First-principles data

1. amorphous silicon oxycarbide with 9% C and no H (modelled as Si42C10O64), reaction Si-O + NH3 → Si-NH2 + H-O of one molecule with one Si-O bond, at one 1.68 Å bond picked for a low transition state and for a low product, with the attacked Si bonded to 3 O and 1 C, and the leaving O to 2 Si at an angle of 125° to the bond, in the product: r2SCAN+rVV10 (remark: the glass is a bond-switching model) Bader charge on the attacked Si atom 3.11 e, Bader charge q(O) of the leaving atom -1.50 e, net Bader charge on the reacting molecule's N -1.63 e, QTAIM charge of the transferred H atom 0.65 e
2. H-containing amorphous SiOCN (11 at.% H, simulated as Si40O40N18C10H14), reaction Si-N + H2O → Si-OH + H-N of one molecule with one Si-N bond, at one 1.73 Å bond picked as typical, with the attacked Si bonded to 2 O, 1 N and 1 C, and the leaving N to 3 Si at angles of 116° and 118° to the bond, at the transition state: r2SCAN+rVV10 (remark: the glass is a bond-switching model; the attacked bond doesn't fully break; a higher saddle may lie on the way) Bader charge on the attacked Si atom 3.10 e, Bader charge q(N) of the leaving atom -2.17 e, net Bader charge on the reacting molecule's O -1.33 e, QTAIM charge of the transferred H atom 0.55 e